First-principles data

Compound	System	Method	Remark	Result
the reaction Ru(acac)3* → Ru(CH3C(O)CHC(CH2)O)(acac)2* + H* on Ru(10-15) precovered with 1.2 acac per nm²	1.69 nm² cell, acac: acetylacetonate	harmonic transition-state theory on r²SCAN+rVV10//rev-vdW-DF2	the same calculation in rev-vdW-DF2 missed its lab check on clean surfaces' barriers; may be too fast, as any rise to the separated fragments isn't counted	decadic logarithm of the forward rate coefficient in s⁻¹ at 200 °C 10.9; decadic logarithm of the forward rate coefficient in s⁻¹ at 300 °C 11.2; decadic logarithm of the forward rate coefficient in s⁻¹ at 400 °C 11.4; log10 of the probability of reaction per impinging gas molecule at 300 °C, provided the layer does not block it 0.0
the gas-phase protolysis ReCl5 + HCOOH → Re(HCOO)Cl4 + HCl	-	CCSD(T)//ωB97X-D3(BJ)	the same calculation in ωB97M-V missed its lab check on transition metals' reaction enthalpies; strong spin-orbit coupling is left out	molar reaction enthalpy Δ_rH at T = 298 K -12.1 kJ mol⁻¹